Ba3ZnO4 in R-3c by DFT-r2SCAN => shear modulus μ 33.9 GPa, Young's modulus 88.8 GPa, Poisson ratio 0.31, density 6.03 g/cc, K 76.4 GPa, elastic anisotropy (universal index) 0.46
Fe1 Ni6 Ti1 in No. 123 by DFT-r2SCAN => compression modulus 213 GPa
potassium gallium sulfate in No. 12 by DFT-r2SCAN => V/N 13.3 Å3/atom
Ba3Y2MoO9 in Immm by DFT-r2SCAN => number of 5p electrons per barium atom in filled states 5.9, occupied Ba 5p band center relative to the valence band maximum -11.57 eV, number of 4d electrons per yttrium atom in filled states 1.3, occupied Y 4d band center relative to the valence band maximum -2.60 eV, number of 4d electrons per molybdenum atom in filled states 3.3, occupied Mo 4d band center relative to the valence band maximum -4.81 eV
Hf5 Ru4 Sc1 in No. 123 by DFT-r2SCAN => average Bader volume of Sc 14.2 Å3, average Bader volume of Hf 16.2 Å3, average Bader volume of Ru 21.5 Å3
Ba2 Lu2 O5 in No. 123 by r2SCAN with spin–orbit coupling => valence-band spin splitting 0.00 meV, spin-splitting coefficient αVB 0.00 eV Å, conduction-band spin splitting 0.00 meV, coefficient α of the linear-in-k spin splitting in the conduction band 0.00 eV Å
Ge2 La1 Rh1 Zn1 in No. 119 by DFT-r2SCAN => compression modulus 108 GPa
Ag1 Pd14 Sb1 in No. 123 by DFT-r2SCAN => reflectivity (450 nm) 61 %, reflectivity (550 nm) 65 %, reflectivity (633 nm) 67 %, reflectivity (650 nm) 68 %
Ba2 N1 Nb1 O3 in No. 71 by DFT-r2SCAN => shear modulus μ 61.3 GPa, Young's modulus 157 GPa, Poisson ratio 0.28, density 6.27 g/cc, K 118 GPa, elastic anisotropy (universal index) 0.71
Sr2AuO2Cl in R-3m by DFT-r2SCAN => ΔEf -2.32 eV atom⁻¹
Li1 O6 Pb2 Pd1 in No. 14 by DFT-r2SCAN => density of states at the Fermi energy 0.29 per eV per atom
Au10 Ba1 Sb1 in No. 47 by DFT-r2SCAN => real permittivity ε′ at 633 nm -6.6, imaginary part of the dielectric constant at a wavelength of 633 nm 17
Sn4TeS3 in Pmn21 by r2SCAN+rVV10 => average partial charge on tin by Bader partitioning 0.94 e, average partial charge on tellurium by Bader partitioning -0.69 e, average partial charge on sulfur by Bader partitioning -1.03 e
Ag2 Mg1 Sc8 in No. 12 by DFT-r2SCAN => maximum ρλ over the transport axes 32.3 ×10⁻¹⁶ Ω m², transport spin polarization Pt -8 %
ordered Pt3In0.75Al0.25 in No. 123 by DFT-r2SCAN => DOS at the Fermi level (SOC included) 0.70 per eV per atom
Na4 S4 Th1 in No. 12 by r2SCAN+rVV10 shifted to the HSE06 gap => refractive index at 26° from [001] at a wavelength of 589 nm 2.04, refractive index nb at 589 nm 2.13, refractive index at 589 nm in a direction 58° from the a axis 2.15